Simulation summary

hydroxylated anatase TiO2(001), with 4.7 terminal OH per nm², reaction O-H* + SiH2Cl2 → O-SiH2Cl* + HCl (first ligand exchange), 1.28 nm² cell by r2SCAN+rVV10 (remark: other bonds change too; the saddle covers only part of the step) → difference in zero-point energy between the transition state and the separated reactants 0.03 eV
wurtzite GaN (P63mc), As on N's site next to B on Ga's site, net spin 1 μB at charge +1 and 0 μB at charge 0 by r2SCAN + one-dimensional multiphonon theory with HSE06 coupling (remark: from an extrapolated curve; near or past the s-wave limit, so it only shows fast capture; such values missed their lab check badly, and real capture can be far faster) → hole capture cross section by direct multiphonon emission at 300 K for the defect in charge state 0 3.5e-14 cm²
amorphous In-Zn mixed oxide with a molar In-to-Zn ratio of 1:1, O atom (bonded to 2 In and 2 Zn; 3.32 Å from the defect) at an O vacancy (charge 0; the missing O was bonded to 2 In and 2 Zn; nearest metals Zn at 1.7 Å, In at 1.8 Å, In at 2.1 Å, Zn at 2.3 Å and Zn at 3.0 Å) by HSE06 on r2SCAN geometries (remark: such values missed their lab check; a learned potential made the glass) → C_Q (e²qQ/h) of ¹⁷O -1.55 MHz
gas-phase dissociative ionization e⁻ + SiI(NMe2) → SiI + NMe2⁺ (rearranged) + 2 e⁻ by r2SCAN-D4//ωB97X-D3(BJ) (remark: not checked against measurements) → thermochemical reaction threshold ΔE(0 K) 9.65 eV
amorphous Ga-Zn mixed oxide with a molar Ga-to-Zn ratio of 1:1, O atom (bonded to 1 Ga and 2 Zn at 1.84 to 1.96 Å), defect-free, quenched sample 3 by r2SCAN with semicore states (remark: such values missed their lab check; a learned potential made the glass) → C_Q (e²qQ/h) of ¹⁷O 3.49 MHz
hydroxylated α-Al2O3(0001) surface with 15.3 nm⁻² of bridging OH, reaction O-H* + P(NMe2)3 → O-P(NMe2)2* + HNMe2 (first ligand exchange), 1.37 nm² cell by HSE06-D3(BJ)//r2SCAN+rVV10 (remark: r2SCAN+rVV10 missed its lab check on barriers; a lower path may exist) → E_a (from the adsorbed state) 2.45 eV, energy of the transition state with respect to the infinitely separated reactants 1.48 eV, reverse barrier height measured from the adsorbed product state 2.67 eV, overall energy barrier including desorption (largest rise from any state to a subsequent one) 2.45 eV
the reaction Rh(CH2CHCH2)(CO)2* → Rh(CO)2* + CH2CHCH2* on Al/Rh-terminated RhAl(110) precovered with 5.9 CH3 per nm², 1.01 nm² cell by optB88-vdW//rev-vdW-DF2 (remark: the same calculation in rev-vdW-DF2 missed its lab check on clean surfaces' barriers; the barrier may be too high, as the path starts above the reactants' lowest state; the layer rearranges into a higher form than its reference, and a lower one may exist; the saddle is mainly another motion than the bond's breaking) → E_TS − E_IS, with the adsorbed reactant as initial state 1.78 eV, E_TS − E(gas-phase reactant) -0.33 eV, coverage-induced shift of the transition-state energy from its clean-surface value, both relative to the gas phase 2.05 eV
(10-10) LaCl3 surface, reaction La(dmae)2* + Cl* → La vacancy + LaCl(dmae)2(g) (dmae = 2-dimethylaminoethoxide) at a top La atom (originally bonded to 8 Cl), 1.96 nm² cell by r2SCAN+rVV10 (remark: not checked against measurements) → desorption energy of the volatile etch product 5.07 eV
extra tungsten atom in fluorosilicate glass (SiOF) with F content of 7%, charge 0, mean over cells' lowest sites by r²SCAN (remark: the glass is a bond-switching model) → Bader charge of W 1.18 e, net magnetic moment (spin) 2 Bohr magnetons
gas-phase formation of HfClI3 and BCl2I from HfI4 and BCl3 via ligand exchange by PBE0-D3(BJ)//ωB97X-D3(BJ) (remark: not checked against measurements) → heat of reaction ΔH at 298 K 13.6 kJ/mol
N,N'-dimethylacetamidinate detachment from adsorbed Al(Me-amd)(C2H5) on aluminum-terminated Ni2Al3(10-11), leaving Al(C2H5)* and Me-amd*, Me-amd: N,N'-dimethylacetamidinate by optB88-vdW//rev-vdW-DF2 (remark: this method puts whole depositions too far uphill) → energy change of the surface reaction, each species adsorbed on its own 0.06 eV
Au atom inserted into amorphous NbN, relaxed from the largest voids, mean over sites by r²SCAN (remark: not checked against measurements; a learned potential made the glass; the glass settled further at some sites) → E_sol vs. bulk Au 1.54 eV
N diffusion along the coincidence interface of Rh(111) with N-terminated wurtzite AlN(000-1), matched at 4:3 surface cells, rotated by 30°, AlN strained by -0.1% and -0.1% by GGA-PBEsol (remark: the same calculation in r2SCAN missed its lab check; an idealized interface) → E_m of interstitial N along [-101] 1.15 eV, E_m of interstitial N along [1-21] 1.15 eV
3C-silicon carbide, Ti(C) defect, charge +1, 1 unpaired electron, Ti relaxed off the site, like an interstitial beside a vacancy by GGA-PBEsol (remark: from a small supercell, whose images affect the defect strongly) → Ti–C distance for the 3 nearest C atoms among the neighbors of Ti and of its initial site 2.11 Å, Ti–Si distance for the 3 nearest Si atoms among the neighbors of Ti and of its initial site 2.29 Å, d(Ti–Si) for the 4th closest Si atom among the neighbours of Ti and of its initial site 3.03 Å
ferroelectric orthorhombic hafnium oxide, nearest-neighbor Zr(Hf)–Si(Hf) pair, charge -1, spin 1/2, about C1 symmetry, nucleus: O with 1 Si at 1.68 Å and 2 Hf at 2.17 to 2.22 Å, 1.68 Å from the atom with the most spin by DD-PBE0 on HSE06 geometries (remark: the electron may be partly the host's own; the sign means little, as η is near 1) → oxygen-17 quadrupole coupling constant (QCC) 3.22 MHz
amorphous-phase LaAlO3, reaction Al-O + H2 → Al-H + H-O of one molecule with one Al-O bond, at one 1.76 Å bond picked for a low transition state, with the attacked Al bonded to 4 O, and the leaving O to 1 Al and 3 La at angles of 84°, 123° and 131° to the bond by rev-vdW-DF2 on r2SCAN+rVV10 geometries (remark: the same calculation in r2SCAN+rVV10 missed its lab check on reaction energies; a learned potential made the glass; other bonds change too; the search is unsure in glasses with a metal; the attacked bond doesn't fully break) → reaction energy relative to the gas-phase molecule and the pristine glass (negative = exothermic) 0.47 eV
HZO (Pc), nearest-neighbor Ti(Hf)–Al(Hf) pair, polar orthorhombic phase, Hf and Zr in alternate (001) planes, charge -1, atom: Al with 6 O at 1.89 to 2.15 Å, part of the defect by PBEsol ΔSCF on r2SCAN geometries (remark: such values missed their lab check, which had only other elements) → ΔE_B(Al 2p) relative to Al_Hf (q = -1) -0.12 eV
ScAl (Pm-3m), freestanding 0.72 nm (110) film, 3 atomic layers, 300 K, current along [1-10] by PBEsol on rescaled r2SCAN geometries (remark: not checked against measurements) → ballistic conductance per unit width at E − E_F = -0.2 eV 5.72 G₀/nm, ballistic conductance per unit width at E − E_F = -0.1 eV 5.87 G₀/nm, ballistic conductance per unit width at E − E_F = +0.1 eV 5.11 G₀/nm, ballistic conductance per unit width at E − E_F = +0.2 eV 5.51 G₀/nm
α-quartz SiO2(10-10) with 7.6 vicinal silanols per nm², band of the antisymmetric Si-O stretch of O bonded to two Si (one mode per cell) at the reacting site after the step O-H* + SiMe3(NMe2) → O-SiMe3* + HNMe2, 1.3 nm² cell by r2SCAN+rVV10 (remark: the product may have lower forms) → d_avg of the bonds involved in the stretching mode 1.643 Å, bond-projected interatomic force constant in Cartesian coordinates 22.6 eV/Å²
(0001) surface of ruthenium with every fcc hollow occupied by one hydrogen atom, O atom (bonded to S, and to Ru of the surface) of intact adsorbed SO2, coverage 0.99 per nm² by RPBE ΔSCF on r2SCAN+rVV10 geometries (remark: not checked against measurements; a bond of the surface opens) → ΔBE(O 1s) vs. O bonded to S in SO2(g) (adsorbate-free surface work function Φ added) -4.66 eV
amorphous In-Ga mixed oxide with a molar In-to-Ga ratio of 3:1, Ga atom (bonded to 5 O; 2.56 Å from the defect) at interstitial H (charge -1; as H on metal; nearest metals Ga at 1.7 Å, In at 2.0 Å, Ga at 2.6 Å, In at 3.6 Å and Ga at 3.7 Å) by LAK on r2SCAN geometries (remark: such values missed their lab check; a learned potential made the glass; usually not the lowest form at this charge) → nuclear quadrupole coupling constant C_Q of ⁷¹Ga -27.2 MHz
the first intermediate in the aqueous cleavage of the Si-C bond of Si(OH)3-CH2Si(OH)3 (a cluster model of SiC or SiCO) by acid hydrolysis with H3O⁺, 3 further explicit waters, etchant at 1 mol/L, dissociative path; at this point: with the bond whole by ωB97M-V/SMD//B3LYP-D4 → bond order (Wiberg) of the Si–C linkage to the departing fragment 0.44, central Si atomic charge (IAO) 1.96 e, net atomic charge of the leaving C from IAO population analysis -1.07 e
Ti2AlN (P6_3/mmc), carbon trapped by the nitrogen vacancy, C next to 6 Ti by r²SCAN (remark: rough, from a coarse k-mesh) → trace of the relaxation volume tensor 2.3 Å³
near-interface Si_C defect in Al2O3/4H-SiC(0001), 3.2 Å into the 4H-SiC from interface 2, the C face, (000-1), of 4H-SiC against Al2O3, at a site bonded to 4 Si by r²SCAN (remark: one site in one model; shallow levels aren't counted) → stable charge state at the VBM of 4H-SiC 1 e, most stable charge state when E_F lies at the CBM of 4H-SiC -2 e
gallium phosphide, H(i) defect, net spin 0 μB at charge +1 and 1 μB at charge 0, in a metastable form at charge +1 by HSE (remark: one charge is never the lowest (negative U); such values missed their lab check) → emission FWHM at 0 K for electron capture in charge state +1 0.19 eV, FWHM at 0 K of the luminescence from hole capture by a centre of charge 0 0.19 eV
extra Co atom in organosilicate glass (SiCOH), CH2 bridge fraction 25%, charge -1, Fermi level at mid-gap, mean over cells' lowest sites by PBEsol on r2SCAN geometries (remark: not checked against measurements; the glass is a bond-switching model) → E_sol vs. bulk Co 5.13 eV, solution energy with a gas-phase Co atom as reference -0.69 eV
OsAl (Pm-3m), vacancy-mediated migration of Zr, starting from Zr on Os's site and a vacancy of Os, whose lowest pair has Zr moved to Al's site, rich limits set by the pure elements or spontaneous vacancies, ignoring other compounds by RPBE on r2SCAN geometries (remark: the same calculation in r2SCAN missed its lab check; an upper bound; diffusion in real samples may be far faster) → Q with thermal equilibrium vacancies (Os-rich limit) 3.93 eV, Q with thermal equilibrium vacancies (Al-rich limit) 3.21 eV
polar orthorhombic (Pca21) Hf0.5Zr0.5O2 with Gd on 12.5% of the cation sites and compensating vacancies on 3.12% of the O sites, (001) film at -2% biaxial strain, one quasi-random Hf14Zr14Gd4O62 cell, uniform polarization reversal with oxygen crossing the cation planes, through Pbcm by r2SCAN+rVV10 (remark: 4f levels left out) → volume per cation at the transition state 33.48 Å³, calculated band gap E_g (at the transition state) 3.68 eV
carbon (Fd-3m), nearest-neighbor O(C)–Be(C) pair, charge -1, Cs symmetry by RPBE at r2SCAN's lattice → average O–C bond length over 2 bonds to the defect O 1.464 Å, bond length r(Be–O) in the defect centre 1.615 Å
reaction ScCl3* + Si* → ScCl2* + SiCl* on Sc/Si-terminated ScSi(010) (axes c < a < b) by r2SCAN+rVV10//rev-vdW-DF2 (remark: the same calculation in rev-vdW-DF2 missed its lab check; close to its periodic image, so may depend on the cell's size) → barrier height from the separately adsorbed reactants 2.84 eV
aluminum nitride, nearest-neighbor Zr(Al)–Ti(Al) pair, charge 0, spin 1, about Cs symmetry, nucleus: Zr with 5 N at 2.03 to 2.70 Å, part of the defect, 2.81 Å from the atom with the most spin by HSE (remark: hardly checked against measurements for such a metal; the ground state is unsure; the orbital term is left out, and may be large; the isotropic part lacks core polarization) → b(⁹¹Zr) (axial hf coupling, A∥ = a + 2b) -4.84 MHz
V_O with SH added, near the amorphous SiO2/amorphous InGaZnO4 interface, 1.3 Å into the amorphous InGaZnO4 from interface 1 by HSE (remark: one site in one model; a metastable level; the glass itself may hold the carrier; the passivant doesn't stay bonded at the defect; includes a wider rearrangement of the stack; an unsure charge correction; this method missed its lab check) → thermodynamic transition level ε(+4/+3) relative to the valence band maximum of amorphous InGaZnO4 0.90 eV